Simulation summary

r²SCAN+rVV10 gives monoclinic Ba5VN5 in C2/m, no. 12 a transport spin polarization Pt of 98 %.
r²SCAN gives rhombohedral K4Sc3US8 in R-3m, no. 166 a transport spin polarization Pt of 98 %.
r²SCAN+rVV10 gives rhombohedral Tl6TaCl12 in R-3, no. 148 a transport spin polarization Pt of -56 %.
r²SCAN+rVV10 predicts that orthorhombic Cs2CuMnSe4 in Fddd, no. 70 has a transport spin polarization Pt of 100 %.